## CdGa$_4$P$_4$S (#8), substitutional Hg on the Ga site (site 2 of 4), 1 out of 12
DFT (r2SCAN) results
ΔE$_{sub}$: 2.3 eV

## IrAl$_2$ (#63), (001) surface plane, thickness t = 12.4 Å
DFT (r2SCAN) results
density of states N(E) averaged over approximately E$_F$ ± 0.2 eV: 0.285 states/eV per atom

## LiF$_2$H (#166), substitutional S on the F site, 1 out of 16
DFT (PBEsol) results
net spin magnetic moment per cell: 1 μ_B

## Mg$_3$ZrIr$_4$ (#229), neutral Mg-site vacancy, 32-atom host supercell, chemical potentials taken from the elemental phases
hybrid DFT (HSE06) results
remark: doubtful: it includes the strain energy of another functional's geometry
defect formation energy: 4.1 eV

## Cu$_3$AgCd$_2$Ge$_2$Se$_4$Te$_4$ (#1)
DFT (r2SCAN) results
E$_f$: -0.3 eV per atom

## Zr$_8$C$_3$N$_5$ (#8), neutral C-site vacancy (site 3 of 3), 48 atoms per supercell
DFT (PBEsol) results
density of states N(E) averaged over approximately E$_F$ ± 0.4 eV: 0.270 states/eV per atom

## Fe6CoNi5Pt2 (Amm2)
EAM (force field) results
Debye temperature from elastic wave velocities: 340.1 K

## PdNiCuIn2 (P3m1), neutral In-on-Pd antisite, 30-atom cell
hybrid DFT (HSE06) results
density of states N(E) averaged over approximately E$_F$ ± 0.4 eV: 0.359 states/eV per atom